First-principles data

[r2SCAN+U] LiSrNiF6 (space group #163): F_vib including zero-point energy at 50 K = 50 meV atom⁻¹, F_vib including zero-point energy at 100 K = 47 meV atom⁻¹, F_vib including zero-point energy at 200 K = 35 meV atom⁻¹, F_vib including zero-point energy at 298 K = 13 meV atom⁻¹, F_vib including zero-point energy at 600 K = -93 meV atom⁻¹, F_vib including zero-point energy at 1000 K = -290 meV atom⁻¹
[r²SCAN] Li7TaO6 (space group R3): F_vib including zero-point energy at 50 K = 77 meV atom⁻¹, F_vib including zero-point energy at 100 K = 76 meV atom⁻¹, F_vib including zero-point energy at 200 K = 71 meV atom⁻¹, F_vib including zero-point energy at 298 K = 59 meV atom⁻¹, F_vib including zero-point energy at 600 K = -10 meV atom⁻¹, F_vib including zero-point energy at 1000 K = -157 meV atom⁻¹
[r²SCAN] orthorhombic samarium orthoaluminate: F_vib including zero-point energy at 50 K = 73 meV atom⁻¹, F_vib including zero-point energy at 100 K = 72 meV atom⁻¹, F_vib including zero-point energy at 200 K = 64 meV atom⁻¹, F_vib including zero-point energy at 298 K = 50 meV atom⁻¹, F_vib including zero-point energy at 600 K = -28 meV atom⁻¹, F_vib including zero-point energy at 1000 K = -185 meV atom⁻¹
[r²SCAN] hexagonal yttrium(III) hydroxide: F_vib including zero-point energy at 50 K = 165 meV atom⁻¹, F_vib including zero-point energy at 100 K = 164 meV atom⁻¹, F_vib including zero-point energy at 200 K = 158 meV atom⁻¹, F_vib including zero-point energy at 298 K = 146 meV atom⁻¹, F_vib including zero-point energy at 600 K = 80 meV atom⁻¹, F_vib including zero-point energy at 1000 K = -54 meV atom⁻¹
[r²SCAN] BiScO4 (space group #65): F_vib including zero-point energy at 50 K = 64 meV atom⁻¹, F_vib including zero-point energy at 100 K = 63 meV atom⁻¹, F_vib including zero-point energy at 200 K = 54 meV atom⁻¹, F_vib including zero-point energy at 298 K = 37 meV atom⁻¹, F_vib including zero-point energy at 600 K = -50 meV atom⁻¹, F_vib including zero-point energy at 1000 K = -221 meV atom⁻¹
[r2SCAN+U] MnNbF6 (space group #2): F_vib including zero-point energy at 50 K = 47 meV atom⁻¹, F_vib including zero-point energy at 100 K = 43 meV atom⁻¹, F_vib including zero-point energy at 200 K = 28 meV atom⁻¹, F_vib including zero-point energy at 298 K = 4 meV atom⁻¹, F_vib including zero-point energy at 600 K = -111 meV atom⁻¹, F_vib including zero-point energy at 1000 K = -320 meV atom⁻¹
[r2SCAN+rVV10] CuS2O5 (space group #15): F_vib including zero-point energy at 50 K = 79 meV atom⁻¹, F_vib including zero-point energy at 100 K = 77 meV atom⁻¹, F_vib including zero-point energy at 200 K = 66 meV atom⁻¹, F_vib including zero-point energy at 298 K = 48 meV atom⁻¹, F_vib including zero-point energy at 600 K = -40 meV atom⁻¹, F_vib including zero-point energy at 1000 K = -210 meV atom⁻¹
[r²SCAN] alpha-Ta3Ge: F_vib including zero-point energy at 50 K = 28 meV atom⁻¹, F_vib including zero-point energy at 100 K = 23 meV atom⁻¹, F_vib including zero-point energy at 200 K = 2 meV atom⁻¹, F_vib including zero-point energy at 298 K = -30 meV atom⁻¹, F_vib including zero-point energy at 600 K = -171 meV atom⁻¹, F_vib including zero-point energy at 1000 K = -418 meV atom⁻¹